Computed values

| Formula | Symmetry | Functional | avg. Bader vol. (La) [Å^3] | avg. Bader vol. (Ni) [Å^3] | avg. Bader vol. (Sn) [Å^3] | avg. Bader vol. (Sb) [Å^3] |
|---|---|---|---|---|---|---|
| La$_2$Ni$_4$SnSb$_3$ | P$\bar{4}$m2, tetragonal | DFT (r2SCAN) | 22.1 | 15.5 | 21.7 | 24.5 |